ZnGaAl2 (space group R-3m) by r2SCAN+rVV10 → plasma energy along the a direction 9.40 eV, plasma frequency along the b axis 9.40 eV, unscreened plasma frequency along c 9.30 eV, largest principal plasma frequency 9.40 eV
In3BrCl3 (space group R3c, no. 161) by r2SCAN+rVV10 → plasma energy along the a direction 1.20 eV, plasma frequency along the b axis 1.20 eV, unscreened plasma frequency along c 1.82 eV, largest principal plasma frequency 1.82 eV
Ni8LaSr2CsP8 (space group P4/nmm, no. 129) by r2SCAN → plasma energy along the a direction 5.05 eV, plasma frequency along the b axis 5.05 eV, unscreened plasma frequency along c 0.27 eV, intermediate plasma frequency ωp normalized to the smallest ωp 16.8
Ag3MgY4 (space group Im-3m, no. 229) by r2SCAN+rVV10 → plasma energy along the a direction 3.14 eV, plasma frequency along the b axis 3.14 eV, unscreened plasma frequency along c 3.14 eV, largest principal plasma frequency 3.14 eV
rock-salt yttrium monotelluride (space group Fm-3m, no. 225) by r2SCAN+rVV10 → plasma energy along the a direction 5.93 eV, plasma frequency along the b axis 5.93 eV, unscreened plasma frequency along c 5.93 eV, largest principal plasma frequency 5.93 eV
Y2CaTe8Se2 (space group P-4m2, no. 115) by r2SCAN → plasma energy along the a direction 8.70 eV, plasma frequency along the b axis 8.70 eV, unscreened plasma frequency along c 0.24 eV, average in-plane plasma frequency (r2SCAN) 8.70 eV
HfBeB (space group P-6m2) by r2SCAN+rVV10 → plasma energy along the a direction 6.27 eV, plasma frequency along the b axis 6.27 eV, unscreened plasma frequency along c 5.81 eV, largest principal plasma frequency 6.27 eV
HfTe (space group P-6m2, no. 187) by r2SCAN+rVV10 → plasma energy along the a direction 0.84 eV, plasma frequency along the b axis 0.84 eV, unscreened plasma frequency along c 1.00 eV, largest principal plasma frequency 1.00 eV
MgBiBa2O6 (space group Fm-3m, no. 225) by r2SCAN+rVV10 → plasma energy along the a direction 1.54 eV, plasma frequency along the b axis 1.54 eV, unscreened plasma frequency along c 1.54 eV, largest principal plasma frequency 1.54 eV
PtGaO2 (space group P63/mmc) by r2SCAN → plasma energy along the a direction 5.56 eV, plasma frequency along the b axis 5.56 eV, unscreened plasma frequency along c 0.47 eV
PdBa2Rb6 (space group P-3m1, no. 164) by r2SCAN+rVV10 → plasma energy along the a direction 3.45 eV, plasma frequency along the b axis 3.45 eV, unscreened plasma frequency along c 2.53 eV, largest principal plasma frequency 3.45 eV
PdIn (space group P6/mmm) by r2SCAN+rVV10 → plasma energy along the a direction 3.49 eV, plasma frequency along the b axis 3.49 eV, unscreened plasma frequency along c 8.30 eV, largest principal plasma frequency 8.30 eV
In5F12 (space group Im-3, no. 204) by r2SCAN+rVV10 → plasma energy along the a direction 2.11 eV, plasma frequency along the b axis 2.11 eV, unscreened plasma frequency along c 2.11 eV, largest principal plasma frequency 2.11 eV
La4Te3I2 (space group P-3m1, no. 164) by r2SCAN → plasma energy along the a direction 3.52 eV, plasma frequency along the b axis 3.52 eV, unscreened plasma frequency along c 0.34 eV
GeSb2 (space group P-3m1) by r2SCAN+rVV10 → plasma energy along the a direction 6.69 eV, plasma frequency along the b axis 6.69 eV, unscreened plasma frequency along c 5.77 eV, largest principal plasma frequency 6.69 eV
Po2Te3 (space group R-3m, no. 166) by r2SCAN+rVV10 → plasma energy along the a direction 9.98 eV, plasma frequency along the b axis 9.98 eV, unscreened plasma frequency along c 8.05 eV, largest principal plasma frequency 9.98 eV
Bi3Sn6Sb (space group R3m, no. 160) by r2SCAN+rVV10 → plasma energy along the a direction 6.98 eV, plasma frequency along the b axis 6.98 eV, unscreened plasma frequency along c 7.29 eV, largest principal plasma frequency 7.29 eV
BeHfAs (space group P-6m2, no. 187) by r2SCAN+rVV10 → plasma energy along the a direction 6.44 eV, plasma frequency along the b axis 6.44 eV, unscreened plasma frequency along c 8.02 eV, largest principal plasma frequency 8.02 eV
TlBi3 (space group Im-3m) by r2SCAN+rVV10 → plasma energy along the a direction 9.12 eV, plasma frequency along the b axis 9.12 eV, unscreened plasma frequency along c 9.12 eV, largest principal plasma frequency 9.12 eV
TaBaO3 (space group Pm-3m, no. 221) by r2SCAN+rVV10 → plasma energy along the a direction 4.94 eV, plasma frequency along the b axis 4.94 eV, unscreened plasma frequency along c 4.94 eV, largest principal plasma frequency 4.94 eV
Ta3S2 (space group Aem2, no. 39) by r2SCAN → plasma energy along the a direction 0.72 eV, plasma frequency along the b axis 0.24 eV, unscreened plasma frequency along c 0.66 eV
hexagonal Sb2Te (space group P-3m1) by r2SCAN+rVV10 → plasma energy along the a direction 1.28 eV, plasma frequency along the b axis 1.28 eV, unscreened plasma frequency along c 0.66 eV, largest principal plasma frequency 1.28 eV
HgCu (space group Pm-3m, no. 221) by r2SCAN+rVV10 → plasma energy along the a direction 9.30 eV, plasma frequency along the b axis 9.30 eV, unscreened plasma frequency along c 9.30 eV, largest principal plasma frequency 9.30 eV
Ta2ScS6 (space group P-31m, no. 162) by r2SCAN+rVV10 → plasma energy along the a direction 1.56 eV, plasma frequency along the b axis 1.56 eV, unscreened plasma frequency along c 1.22 eV, largest principal plasma frequency 1.56 eV
Sn5Te4I (space group I4/m) by r2SCAN+rVV10 → plasma energy along the a direction 3.42 eV, plasma frequency along the b axis 3.42 eV, unscreened plasma frequency along c 3.32 eV, largest principal plasma frequency 3.42 eV
PbKO3 (space group Pm-3m, no. 221) by r2SCAN+rVV10 → plasma energy along the a direction 2.74 eV, plasma frequency along the b axis 2.74 eV, unscreened plasma frequency along c 2.74 eV, largest principal plasma frequency 2.74 eV
SnSb2 (space group P4/mmm, no. 123) by r2SCAN+rVV10 → plasma energy along the a direction 9.90 eV, plasma frequency along the b axis 9.90 eV, unscreened plasma frequency along c 9.53 eV, largest principal plasma frequency 9.90 eV
Sn2Pb2O7 (space group Fd-3m, no. 227) by r2SCAN+rVV10 → plasma energy along the a direction 0.35 eV, plasma frequency along the b axis 0.35 eV, unscreened plasma frequency along c 0.35 eV, largest principal plasma frequency 0.35 eV
BiIn2Se (space group I41/amd, no. 141) by r2SCAN+rVV10 → plasma energy along the a direction 5.22 eV, plasma frequency along the b axis 5.22 eV, unscreened plasma frequency along c 4.72 eV, largest principal plasma frequency 5.22 eV
InBi2 (space group P-3m1) by r2SCAN+rVV10 → plasma energy along the a direction 7.84 eV, plasma frequency along the b axis 7.84 eV, unscreened plasma frequency along c 9.09 eV, largest principal plasma frequency 9.09 eV
GeCl3 (space group R-3c, no. 167) by r2SCAN+rVV10 → plasma energy along the a direction 2.22 eV, plasma frequency along the b axis 2.22 eV, unscreened plasma frequency along c 2.53 eV, largest principal plasma frequency 2.53 eV
B2 ZnCu by r2SCAN+rVV10 → plasma energy along the a direction 9.97 eV, plasma frequency along the b axis 9.97 eV, unscreened plasma frequency along c 9.97 eV, largest principal plasma frequency 9.97 eV